Calculated properties

DFT (r2SCAN) predicts that Sc2AlN3 (space group Immm) has a volume of 10.4 Å³ per atom.
AM05 gives a (11-20)-oriented film of TaC (thickness ≈ 8 Å, Nb substituted for the outermost Ta) (remark: doubtful) a density of states within about 0.2 eV of the Fermi level of 0.378 states/eV per atom.